DFT results

Crystal, Space group, System, Functional, Remark, Average displacement of first-nearest-neighbor atoms away from the defect site [Å], Largest displacement magnitude among host-lattice atoms [Å]
AgTlGeF6, F-43m, "neutral Ge-on-Ag antisite, 36-atom cell", DFT (r2SCAN), -, -0.040, 0.084
Ac2CoSnO6, #12, "neutral Co antisite on the Ac site (Co(Ac)), supercell of 30 atoms", DFT (r2SCAN), not the ground state, -0.097, 0.222
WMo3S2Te6, #6, "neutral Te vacancy (V(Te)) (site 1 of 6), supercell of 24 atoms", r²SCAN+D3(BJ), -, -0.036, 0.281
In3GaAl3As7, Imm2, "neutral As vacancy (site 2 of 7), 28-atom cell", DFT-PBEsol, -, -0.143, 0.926
Nb5Pt3O, #193, "neutral Pt antisite on the Nb site (Pt(Nb)) (8-fold site), supercell of 36 atoms", DFT (r2SCAN), -, 0.013, 0.039
BiSbTe, #62, "neutral Sb vacancy (V(Sb)), supercell of 24 atoms", DFT (r2SCAN), -, -0.531, 1.677
Y3NiIn3Si2, #157, "neutral Y vacancy (V(Y)), supercell of 27 atoms", DFT (r2SCAN), -, -0.043, 0.161
LiO, #187, "neutral Li vacancy (V(Li)) (site 2 of 2), supercell of 48 atoms", DFT (r2SCAN), -, 0.092, 0.120
Sc6IrSb2, #157, "neutral Sb vacancy (V(Sb)), supercell of 27 atoms", DFT (r2SCAN), -, 0.021, 0.219
Co5PdNi6, #65, "neutral Co vacancy (V(Co)) (site 2 of 3), supercell of 36 atoms", DFT (r2SCAN), -, -0.014, 0.048
NbNi2Al3, P4/mmm, "neutral Al vacancy (8-fold site), 24-atom cell", DFT (r2SCAN), -, -0.018, 0.046
La2Pd4Zn3In, #115, "neutral La vacancy (V(La)), supercell of 30 atoms", DFT (r2SCAN), -, -0.020, 0.205
ScAl2B6, P6/mmm, "neutral B vacancy, 54-atom cell", DFT (r2SCAN), -, 0.077, 0.101
Ba2La2CoTe2O12, #148, "neutral Co antisite on the La site (Co(La)), supercell of 38 atoms", DFT (r2SCAN), -, -0.031, 0.217
PtPd2Ni5, Pmm2, "neutral Pt vacancy, 32-atom cell", DFT (r2SCAN), -, -0.050, 0.102
Sc2AsSe, #123, "neutral As antisite on the Sc site (As(Sc)) (next to 4 As and 2 Se), supercell of 32 atoms", DFT (r2SCAN), -, -0.066, 0.079
Ga4BP5, R3m, "neutral P vacancy (site 1 of 5), 40-atom cell", DFT (r2SCAN), -, 0.725, 0.994
Co3NiSi2, #31, "neutral Ni antisite on the Si site (Ni(Si)) (next to 8 Co and 2 Ni), supercell of 24 atoms", DFT (r2SCAN), -, 0.010, 0.061
InGa4Al3N8, Cm, "neutral N vacancy (site 2 of 8), 32-atom cell", hybrid DFT (HSE06), -, 0.001, 0.152
PuB2C, #166, "neutral Pu vacancy (V(Pu)) (15-fold site), supercell of 24 atoms", DFT-PBEsol, -, 0.048, 0.163
Nb2TiC3, #12, "neutral Nb vacancy (V(Nb)) (site 3 of 3), supercell of 36 atoms", DFT (r2SCAN), -, 0.057, 0.111
La4Zr3O12, #148, "neutral Zr vacancy (V(Zr)) (site 1 of 2), supercell of 38 atoms", DFT (r2SCAN), -, 0.137, 0.284
SrMg2Zn2, #139, "neutral Zn vacancy (V(Zn)), supercell of 25 atoms", DFT (r2SCAN), -, 0.058, 0.148
Ga4AlAs5, #8, "neutral As vacancy (V(As)) (site 3 of 5), supercell of 30 atoms", DFT (r2SCAN), -, -0.216, 0.695